Simulation summary

HSE06+BSE predicts that KAlSe2 (potassium aluminum selenide) (space group No. 140) (-1.2% biaxial strain in the (001) plane) has a reflectance at 589 nm of 17.66 % and a refractive index at 589 nm of 2.450.

PBEsol gives L12 Pd3Sn (space group Pm-3m) (+3% biaxial strain in the (111) plane, other dimensions held) a reflectance at 589 nm of 69.30 %, a refractive index at 589 nm of 2.898, an extinction coefficient at 589 nm of 4.749, a refractive index at 193 nm of 1.261 and an extinction coefficient at 193 nm of 1.755.

r2SCAN+rVV10 predicts that InAl2NAsP (space group No. 6) has a reflectance at 589 nm of 25.99 %, a refractive index at 589 nm of 3.056, an extinction coefficient at 589 nm of 0.255, a refractive index at 193 nm of 1.816 and an extinction coefficient at 193 nm of 2.351.

r²SCAN gives Zr2Ru6C (zirconium ruthenium carbide) (space group No. 225) (on the lattice of Ti2Ru6C) a reflectance at 589 nm of 47.01 %, a refractive index at 589 nm of 3.687, an extinction coefficient at 589 nm of 2.422, a refractive index at 193 nm of 1.563 and an extinction coefficient at 193 nm of 2.839.

r²SCAN gives Au3BiSe4 (gold bismuth selenide) (space group No. 121) a reflectance at 589 nm of 43.88 %, a refractive index at 589 nm of 2.602, an extinction coefficient at 589 nm of 2.361, a refractive index at 193 nm of 1.929 and an extinction coefficient at 193 nm of 1.520.

Experiment gives ZnSiN2 (Pna21) a refractive index of 2.18 (film, at 676.4 nm, in the basal plane, TM guided mode, assumed to be n_y). r²SCAN predicts that ZnSiN2 (zinc silicon nitride) (space group No. 166) (on the lattice of ZnCN2) has a reflectance at 589 nm of 50.18 %, a refractive index at 589 nm of 3.845, an extinction coefficient at 589 nm of 2.720, a refractive index at 193 nm of 1.752 and an extinction coefficient at 193 nm of 1.159.

PBEsol predicts that BaLuCuNiO5 (space group No. 99) has a reflectance at 589 nm of 44.20 %, a refractive index at 589 nm of 1.399, an extinction coefficient at 589 nm of 2.067, a refractive index at 193 nm of 2.156 and an extinction coefficient at 193 nm of 0.685.

r²SCAN predicts that InAl3BAs5 (space group R3m) has a reflectance at 589 nm of 31.96 %, a refractive index at 589 nm of 3.579, an extinction coefficient at 589 nm of 0.275, a refractive index at 193 nm of 1.433 and an extinction coefficient at 193 nm of 2.741.